Calculated properties

Compound, Symmetry, Case, Method, Remark, Result
palladium copper germanide Pd₆Cu₂Ge, P-62m, "neutral Cu-on-Pd antisite (13-fold site), supercell of 27 atoms", DFT-PBEsol, -, N(E) within ~0.4 eV of EF 0.567 states/eV per atom
antiperovskite Co₃SnC, -, "B atom occupying a C lattice site, 1 in every 7 substituted", DFT-r2SCAN, -, N(E) within ~0.4 eV of EF 0.442 states/eV per atom; spin polarisation of the electronic states near the Fermi level -31.47 %; net spin magnetization integrated over the cell 20.34 Bohr magnetons; largest local magnetic moment (spin contribution) 1.023 Bohr magnetons
calcium scandium palladium arsenide Ca₂ScPd₃As₄, P-4m2, "neutral Pd monovacancy (8-fold site), supercell of 40 atoms", r²SCAN+SOC, -, N(E) within ~0.4 eV of EF 0.385 states/eV per atom
zirconium titanium nitride ZrTi₃N, Pm-3m, -, DFT-HSE06, -, N(E) within ~0.4 eV of EF 0.752 states/eV per atom
zirconium nickel silicide ZrNi₂Si₂, I4/mmm, "Mn atom occupying a Ni lattice site, 1 in every 10 substituted", DFT-r2SCAN, -, N(E) within ~0.4 eV of EF 0.545 states/eV per atom
Zr4V2C3N3, P3m1, "neutral N vacancy (next to 6 V), 36-atom cell", DFT (LDA), -, N(E) within ~0.4 eV of EF 0.447 states/eV per atom; spin polarisation of the electronic states near the Fermi level 17.78 %; net spin magnetization integrated over the cell 2.979 Bohr magnetons; largest local magnetic moment (spin contribution) 0.968 Bohr magnetons
Ag₄CuNiAl₂Te₈, C2, -, DFT (LDA), -, N(E) within ~0.4 eV of EF 0.594 states/eV per atom
intermetallic Pt₂Cu₄Al₉, R3, "Au atom occupying a Pt lattice site (site 2 of 2), 1 in every 4 substituted", HSE12s, -, N(E) within ~0.4 eV of EF 0.203 states/eV per atom
intermetallic WRh₇, Fm-3m, -, r²SCAN+rVV10, -, N(E) within ~0.4 eV of EF 1.024 states/eV per atom
Co4NiCu2, C2/m, -, DFT-r2SCAN, -, N(E) within ~0.4 eV of EF 0.791 states/eV per atom; spin polarisation of the electronic states near the Fermi level -65.42 %; largest local magnetic moment (spin contribution) 1.952 Bohr magnetons; mixing enthalpy with respect to C2/m Co₅Cu₂ and C2/m Ni₅Cu₂ 5.467 meV per atom
Ti4NbGa3, I4/mcm, -, DFT-r2SCAN, -, N(E) within ~0.4 eV of EF 0.732 states/eV per atom; spin polarisation of the electronic states near the Fermi level -5.65 %; largest local magnetic moment (spin contribution) 0.597 Bohr magnetons
Bi₂Fe₄SO₈, Pm, pair in the far arrangement, DFT-PBEsol, "not the ground state; doubtful: the moment doesn't fit the electron count, so bands are partly filled on this k-mesh", N(E) within ~0.4 eV of EF 0.627 states/eV per atom; spin polarisation of the electronic states near the Fermi level -57.10 %; net spin magnetization integrated over the cell 20.79 Bohr magnetons; largest local magnetic moment (spin contribution) 3.411 Bohr magnetons
Ir3Cu2, R-3m, "Mn substituting for Ir (next to 6 Cu and 6 Ir), 1 in 21", DFT-r2SCAN, -, N(E) within ~0.4 eV of EF 0.784 states/eV per atom; spin polarisation of the electronic states near the Fermi level -1.53 %; net spin magnetization integrated over the cell 5.463 Bohr magnetons; largest local magnetic moment (spin contribution) 3.904 Bohr magnetons
cobalt iridium silicide CoIrSi₄, P4/mmm, "Pt atom occupying an Ir lattice site, 1 in every 4 substituted", DFT-r2SCAN, -, N(E) within ~0.4 eV of EF 0.270 states/eV per atom
Y₄SbBi₃, P2/c, -, r²SCAN+SOC, doubtful, N(E) within ~0.4 eV of EF 0.136 states/eV per atom
niobium vanadium molybdenum silicide NbV₃Mo₂Si₄, Amm2, -, DFT-r2SCAN, -, N(E) within ~0.4 eV of EF 0.706 states/eV per atom; mixing enthalpy with respect to P4/mbm Nb₂MoSi₂ and P4/mbm V₂MoSi₂ 18.42 meV per atom
gold zinc germanide Au₅Zn₄Ge, P4/mmm, -, DFT-r2SCAN, -, N(E) within ~0.4 eV of EF 0.238 states/eV per atom
Ni11AsSi4, Ama2, far pair, DFT (LDA), -, N(E) within ~0.4 eV of EF 0.661 states/eV per atom
intermetallic MnZnGa₂, P4/mmm, "Hg atom occupying a Zn lattice site, 1 in every 8 substituted", DFT-HSE06, -, N(E) within ~0.4 eV of EF 0.222 states/eV per atom; net spin magnetization integrated over the cell 0.000 Bohr magnetons; largest local magnetic moment (spin contribution) 4.186 Bohr magnetons
Mg9In2Al, P4/mmm, "Ca substituting for Mg (site 1 of 4), 1 in 36", DFT-r2SCAN, -, N(E) within ~0.4 eV of EF 0.392 states/eV per atom
NbWMo2, P4/mmm, -, DFT-r2SCAN, -, N(E) within ~0.4 eV of EF 0.471 states/eV per atom
intermetallic BaPt₂InSn, P-1, "neutral C interstitial defect, supercell of 30 atoms", rev-vdW-DF2, -, N(E) within ~0.4 eV of EF 0.535 states/eV per atom
intermetallic CaIr₂Sn₂, Cmme, "Sr atom occupying a Ca lattice site, 1 in every 6 substituted", DFT-PBEsol, -, N(E) within ~0.4 eV of EF 0.475 states/eV per atom
hP12-WB2, P63/mmc, "Cd substituting for W, 1 in 16", r²SCAN+SOC, -, N(E) within ~0.4 eV of EF 0.257 states/eV per atom